Calculated properties

spin-polarised G₀W₀@HSE06 predicts that Ag2RuCO2F6 (P-1) (start: HSE06) has an E(lowest unoccupied d) − E_CBM (G₀W₀/HSE06) of 0.00 eV. DFT-r2SCAN gives Sc8Ti10N21 (scandium titanium nitride) (Cm) an E_form of -1.9 eV atom⁻¹. DFT-r2SCAN predicts that Mn2Fe3Ge3 (manganese iron germanide) (Cmcm) has an E_form of -0.1 eV atom⁻¹. DFT-r2SCAN predicts that PrCo2Al8 intermetallic (Pbam) has an E_form of -0.4 eV atom⁻¹. DFT-r2SCAN gives Hf2TiN4 (hafnium titanium nitride) (Pnma) an average volume per atom of 11 Å3/atom. DFT-r2SCAN predicts that the (112) surface of PdTiO4 (I-4m2) has an E_surf of 1.1 J/m². G0W0 with the Bethe-Salpeter equation (from r²SCAN) predicts that SnNbO3F (P21/c) (remark: estimated for the indirect exciton, with the direct one at 3.35 eV) has a calculated G0W0+BSE optical gap of 3.21 eV. DFT-r2SCAN gives Dy2MgS4 (dysprosium magnesium sulfide) (Cmc21) a bulk modulus B_0 of 77 GPa. DFT-r2SCAN predicts that VRu2B (vanadium ruthenium boride) (I-4) has an average volume per atom of 12 Å3/atom. DFT-r2SCAN gives ordered AgGa0.5Al0.5O2 (Pnnm) an average volume per atom of 11 Å3/atom. r²SCAN+U gives Cs2BaMo2O8 (R-3m) a density ρ of 4.67 g cm⁻³. DFT-r2SCAN predicts that Co2Pd5AlS2 (cobalt palladium aluminum sulfide) (I4/mmm) has a modulus of elasticity in shear of 43 GPa and a Young's modulus (Y) of 118 GPa. r²SCAN+rVV10 gives Ca4HfSi4O14·5H2O (P1) a density ρ of 3.35 g cm⁻³, a decomposition energy (negative if stable) of 39 meV per atom and a crystal binding energy relative to isolated atoms of 5.40 eV atom⁻¹. DFT-r2SCAN gives Ir3Ge7 (Im-3m) an average volume per atom of 16 Å3/atom. DFT-r2SCAN predicts that the (210) surface of Ti4MnInGaAl (Pmmm) has an E_surf of 1.8 J/m². DFT-r2SCAN gives Ni11Ir (P4/mmm) an E_form of 0.0 eV atom⁻¹.